DFT results

r2SCAN run on C₂HfTi [P4/nmm, no. 129], neutral Hf vacancy (VHf), simulation box of 32 atoms finished: electronic density of states near the Fermi level (within about 0.4 eV) = 0.221 states/eV per atom
HSE06 run on BaBiLa [I4/mmm, no. 139], (100) surface plane, t_film = 7.4 Å finished: electronic density of states near the Fermi level (within about 0.2 eV) = 0.823 states/eV per atom
vdW-DF3-opt1 run on Ge₃Sr [I4/mmm, no. 139], Ga substitutional on Ge (GaGe) (site 2 of 2), site fraction 1/24 finished: electronic density of states near the Fermi level (within about 0.4 eV) = 0.427 states/eV per atom
r²SCAN+rVV10 run on tetragonal Si2Y, manganese incorporated on the yttrium sublattice, 1 in 10 finished: electronic density of states near the Fermi level (within about 0.4 eV) = 0.420 states/eV per atom, spin polarisation of the electronic states near the Fermi level = -3.26 %, total spin magnetic moment of the cell = 4.022 μ_B, maximum atom-resolved spin moment = 3.808 μ_B
PET-OMat-S (machine-learned potential) run on FeHf₄Pt [P4/mcc, no. 124], (101) surface plane, t_film = 6.3 Å finished: surface energy σ = 1.76 J/m^2
HISS run on NbSnY [P4/nmm, no. 129], (100) surface plane, t_film = 4.2 Å finished: work function = 3.45 eV
r2SCAN run on Mo2S3Te [Pmc21] finished: computed largest energy gap near the Fermi level = 0.850 eV, computed energy of the lowest unoccupied state relative to the highest occupied state = 0.850 eV
MACE-MPA-0 (machine-learned potential) run on B₄C₂SSe [I-4, no. 82] finished: B₂CS–B₂CSe mixing energy (I-42d endmembers as reference) = 7.016 meV per atom
HSE06+D3(BJ) run on Se3S5 [P1] (remark: doubtful) finished: hole effective mass m_h* harmonically averaged over directions = 0.372 m_e
HSE12s run on MgRhSi2 [Cmcm], (010) surface, 8.9 Å film finished: electronic density of states near the Fermi level (within about 0.2 eV) = 0.279 states/eV per atom
HISS run on Mo₂TaTi [P4mm, no. 99], (110) surface plane, t_film = 8.9 Å finished: work function = 4.73 eV
rVV10 run on HfO₆SiSn₂ [R3, no. 146], neutral interstitial Sn (Snᵢ), 40-atom supercell, referenced to the pure elements finished: formation energy E_f = 1.94 eV
HSE06 run on Ba₂MgPd₄Sb₃ [P-4m2, no. 115], neutral Pd vacancy (VPd) (site 1 of 3), simulation box of 40 atoms finished: electronic density of states near the Fermi level (within about 0.4 eV) = 0.368 states/eV per atom
AM05 run on Al₂CuNiPt₂Ti₂ [P-4m2, no. 115], Ga substitutional on Cu (GaCu), site fraction 1/4 (remark: doubtful: it includes the strain energy of another functional's geometry) finished: energy of substitution = 0.20 eV
vdW-DF run on Mo₈NbW₃ [Cmmm, no. 65] finished: electronic density of states near the Fermi level (within about 0.4 eV) = 0.594 states/eV per atom
HSE12 run on Li2NiO2, (0001) film, about 10 Å thick, with Ag for the outermost Li finished: maximum atom-resolved spin moment = 1.706 μ_B